Compound  Space group  Case  Method  Remark  Result  measured
HfRu  Cmmm  neutral hafnium monovacancy (V_Hf), biaxially strained by -2% in the (110) plane, cell of 32 atoms  PBEsol  -  D(E) averaged from about 0.4 eV below to about 0.4 eV above E_F 0.300 states/eV per atom  -
Bi2Br3I3  Cm  two-dimensional crystal, N = 2 layers  PBE0@PBE  doubtful  EA 3.46 eV  -
MgZn3O4  R3m  (11-20) surface plane, 4.8 Å thin film  rigid-ion Morse (force field)  -  surface formation energy 1.29 J/m²  -
Al2Ga2AsPSb2  Pm  -  PBE  -  polycrystalline longitudinal elastic wave velocity v_l 4.802 km s⁻¹; isotropic aggregate V_S 2.760 km s⁻¹; Debye temperature (elastic) 307.8 K  -
GaAlAs2  Cm  silicon substituting for gallium (Si_Ga) (site 2 of 2), substitution level 1/9  revPBE  -  calculated max. energy gap near E_F 1.258 eV; calculated energy of the lowest unoccupied state relative to the highest occupied state 0.000 eV  -
NbWSi4  C2/m  (100) surface plane, 8.0 Å thin film  r2SCAN  -  D(E) averaged from about 0.2 eV below to about 0.2 eV above E_F 0.547 states/eV per atom  -
PdAuPb4  I422  -  r2SCAN  -  volume 25.0 Å^3/atom  -
Li2SiGeO5  Cc  -  rigid-ion Morse (force field)  -  isotropic aggregate V_S 3.514 km s⁻¹; Debye temperature (elastic) 503.4 K  -
Al6P5N  P31m  -  PBE+D3(BJ)  -  calculated max. energy gap near E_F 1.535 eV; calculated energy of the lowest unoccupied state relative to the highest occupied state 1.535 eV  -
α-quartz germanium dioxide  P3121  -  PBEsol  -  calculated band-gap energy 3.37 eV  band gap = 6.6 eV (hexagonal, quartz type)
lithium thiogallate  P-3m1  chlorine substituting for sulfur (Cl_S), substitution level 1/18  SevenNet-l3i5 (machine-learned potential)  -  energy of substitution -0.91 eV  -
In3P2As  Pm  -  GFN1-xTB (tight binding)  -  G_Hill 20.42 GPa; polycrystalline Young's modulus (Hill) 55.25 GPa  -
wurtzite zinc telluride  -  neutral zinc self-interstitial (Zn_i), 36-atom simulation cell, Zn-rich chemical potentials  PBE  -  defect formation enthalpy ΔH_f 1.70 eV  -
Ca3PI3  Pm-3m  neutral phosphorus monovacancy (V_P), 28-atom supercell, elemental reference states  r2SCAN  doubtful: it includes the strain energy of another functional's geometry  defect formation enthalpy ΔH_f 3.72 eV  -
Sc2InYN4  Cmmm  -  PBE  -  lattice parameter along the a axis 6.536 angstrom; b 9.430 angstrom; c-axis lattice parameter 3.313 angstrom; crystallographic density D_x 5.688 g/cm^3; average nearest-neighbour interatomic distance 2.324 angstrom; average nearest-neighbor distance around Y (CN = 6) 2.336 angstrom  -
AgIn  P-6m2  (11-20) surface, 9.5 Å film  vdW-DF-cx  -  D(E) averaged from about 0.2 eV below to about 0.2 eV above E_F 0.342 states/eV per atom  -
cesium lead bromide  I4/mcm  (100) surface plane, 4.0 Å thin film  PET-MAD-S 1.6 (machine-learned potential)  -  surface formation energy 0.22 J/m²  -
CdHgS2  P3m1  (11-20) surface plane, 8.3 Å thin film  PBEsol  -  E_vac − E_VBM 5.89 eV  -
WMoO2S2  P-6m2  In substituting for Mo, under -1% of biaxial strain in the (0001) plane (on the ordered crystal's own axes), 1 in 4  LDA  doubtful: it includes the strain energy of another functional's geometry  energy of substitution 4.19 eV  -
TaNbP4  Cm  -  PBEsol  -  frequency of the lowest Γ-point optical mode (negative values denote imaginary frequencies) 157.4 cm⁻¹  -
PtPBr  P3m1  -  PBE+D3(BJ)  -  volume 21.0 Å^3/atom  -
ReSTe  P63mc  two-dimensional crystal, N = 4 layers  PBE+D3(BJ)  doubtful  electron work function 3.78 eV  -
Ge3Si5  P3m1  antimony substituting for silicon (Sb_Si) (site 3 of 5), substitution level 1/20  LDA  -  energy of substitution 0.88 eV  -
Mg3Cd5Zn2S6Se4  P1  -  PET-OMat-S (machine-learned potential)  -  bulk elastic modulus 51 GPa  -